Computed values

| compound | symmetry | method | calculated E_gap [eV] |
|---|---|---|---|
| MoV11IrTi5Sr6O48 | P1, No. 1 | DFT-HSE06 | 2.15 |
| cubic double perovskite NbAlSr2O6 | - | evGW0 | 5.41 |
| ordered Sn0.5Si0.5S2 | I-4, No. 82 | DFT-HSE06 | 3.38 |
| NbSbS2 | P-6m2, No. 187 | r2SCAN+rVV10 | 0.00 |